Simulation summary

Formula; Space group; Case; Theory; Remark; Result
SrBeSbH; P3m1; under uniaxial strain of +1.5% in the [0001] direction; DFT (PBEsol); -; lowest optical-branch frequency at the BZ center (negative for an imaginary mode) 122.1 cm-1
Sr2Bi2O7; Imma; under uniaxial strain of -1.6% in the [001] direction; hybrid DFT (HSE06); -; lowest optical-branch frequency at the BZ center (negative for an imaginary mode) 55.13 cm-1
GaAl3BAs5; R3m; ε_biax = +1.5% in the (0001) plane; GFN1-xTB (tight binding); -; lowest optical-branch frequency at the BZ center (negative for an imaginary mode) 33.61 cm-1
RbBrF2; R-3m; -; PET-MAD-S 1.6 (machine-learned potential); -; lowest optical-branch frequency at the BZ center (negative for an imaginary mode) 71.59 cm-1
TiNi4Pt; F-43m; -; EAM (force field); -; lowest optical-branch frequency at the BZ center (negative for an imaginary mode) 67.60 cm-1
OsPSb; Pmn21; -; DFT (r2SCAN); -; "lowest optical-branch frequency at the BZ center (negative for an imaginary mode) 103.8 cm-1; average lattice thermal conductivity at 300 K 31.46 W/(m·K); average κL at 300 K (isotopically pure) 32.96 W/(m·K)"
CsRbNaAlH6; F-43m; ε_biax = -1% in the (001) plane; DFT (PBEsol); -; "lowest optical-branch frequency at the BZ center (negative for an imaginary mode) 85.84 cm-1; relative permittivity εr (electronic contribution, averaged over directions) 3.731; direction-averaged n(0) 1.932; Δn (ne − no) 0.006"
SrLa2HfO6; R3; -; DFT (r2SCAN); -; "lowest optical-branch frequency at the BZ center (negative for an imaginary mode) 106.0 cm-1; relative permittivity εr (electronic contribution, averaged over directions) 4.032; direction-averaged n(0) 2.008; Δn (ne − no) -0.056"
Rh6ZnGaSn4; P6/mmm; -; MACE-MPA-0 (machine-learned potential); -; lowest optical-branch frequency at the BZ center (negative for an imaginary mode) -82.72 cm-1
ScCuSn; P63mc; -; HISS; -; lowest optical-branch frequency at the BZ center (negative for an imaginary mode) 100.8 cm-1
CaBe5P4; P-3m1; -; PET-OMat-S (machine-learned potential); -; lowest optical-branch frequency at the BZ center (negative for an imaginary mode) -199.5 cm-1
BeHg3Te4; P-4m2; -; N12; -; lowest optical-branch frequency at the BZ center (negative for an imaginary mode) 18.91 cm-1
Ba2OsBiO6; R-3; -1.5% uniaxial strain along [1-100]; DFT (r2SCAN); "not the ground state; doubtful: the cells may differ in a second way, such as a distortion that only some of them made, so their differences needn't come from the stated change"; lowest optical-branch frequency at the BZ center (negative for an imaginary mode) 37.23 cm-1
MgY2Rh2; Immm; at 1.5 GPa; hybrid DFT (HSE06); -; lowest optical-branch frequency at the BZ center (negative for an imaginary mode) 99.73 cm-1
K3ScCl6; R-3; +2.4% uniaxial deformation along [0001], cell otherwise fixed; DFT (PBEsol); -; lowest optical-branch frequency at the BZ center (negative for an imaginary mode) 56.99 cm-1
stannite CZGSe; I-42m; -; PET-OMat-S (machine-learned potential); -; lowest optical-branch frequency at the BZ center (negative for an imaginary mode) 62.04 cm-1
Ca2In2Se5; P-3m1; -; rev-vdW-DF2; -; lowest optical-branch frequency at the BZ center (negative for an imaginary mode) 23.83 cm-1
pyrite-type stannic oxide; -; [110]–[001] shear strain: +2.25%; PET-MAD-S 1.6 (machine-learned potential); -; lowest optical-branch frequency at the BZ center (negative for an imaginary mode) 102.2 cm-1
CdHgZn2S4; R3m; under uniaxial strain of -3% in the [11-20] direction; Stillinger-Weber (force field); -; lowest optical-branch frequency at the BZ center (negative for an imaginary mode) 46.67 cm-1
MgV2O6 (magnesium metavanadate); C2/m; ε_biax = -0.8% in the (010) plane; DFT (PBEsol); -; lowest optical-branch frequency at the BZ center (negative for an imaginary mode) 96.99 cm-1
InSe (indium monoselenide); C2/m; -4.5% uniaxial deformation along [001], cell otherwise fixed; rVV10; doubtful: it relaxed to a cell whose proportions differ from the given one's by over 8%; lowest optical-branch frequency at the BZ center (negative for an imaginary mode) 44.95 cm-1
RuRh4Ti5; P4/mmm; -; DFT (PBEsol); -; lowest optical-branch frequency at the BZ center (negative for an imaginary mode) 60.79 cm-1
BaCdOPo; P63mc; +0.75% biaxial strain in the (10-10) plane; DFT (PBEsol); -; lowest optical-branch frequency at the BZ center (negative for an imaginary mode) 27.76 cm-1
PdPbF6; R-3; ε_biax = -2% in the (0001) plane; DFT (r2SCAN); -; "lowest optical-branch frequency at the BZ center (negative for an imaginary mode) 85.53 cm-1; relative permittivity εr (electronic contribution, averaged over directions) 3.557; direction-averaged n(0) 1.886"
Ge2As2Te5; P-3m1; biaxially strained by -2.4% in the (10-10) plane, cell otherwise fixed; rVV10; -; lowest optical-branch frequency at the BZ center (negative for an imaginary mode) -77.11 cm-1
Na2LiAs9; C2/m; -; DFT (PBEsol); -; lowest optical-branch frequency at the BZ center (negative for an imaginary mode) -73.97 cm-1
Pt3Ni2; C2/m; lattice fixed to that of Rh3Ni2; DFT (r2SCAN); -; lowest optical-branch frequency at the BZ center (negative for an imaginary mode) 129.0 cm-1
MgYIr2Ga2; P-3m1; ε_biax = +2% in the (0001) plane; DFT (r2SCAN); -; lowest optical-branch frequency at the BZ center (negative for an imaginary mode) 61.97 cm-1
Zr4P2Se3S; Pm; -0.75% uniaxial strain along [100]; rVV10; -; lowest optical-branch frequency at the BZ center (negative for an imaginary mode) 86.33 cm-1
BaAu2P4; Fddd; ε_biax = -1% in the (010) plane; PET-MAD-S 1.6 (machine-learned potential); -; lowest optical-branch frequency at the BZ center (negative for an imaginary mode) 18.39 cm-1
La4Cr4SeS; C2/m; -; DFT (PBEsol); "not the ground state; doubtful"; lowest optical-branch frequency at the BZ center (negative for an imaginary mode) 78.75 cm-1
Al3BN2P2; P-4m2; -; DFT (r2SCAN); -; "lowest optical-branch frequency at the BZ center (negative for an imaginary mode) 183.7 cm-1; average lattice thermal conductivity at 300 K 99.43 W/(m·K); phonon thermal conductivity κph in the plane normal to c at 300 K 113.9 W/(m·K); average κL at 300 K (isotopically pure) 100.5 W/(m·K)"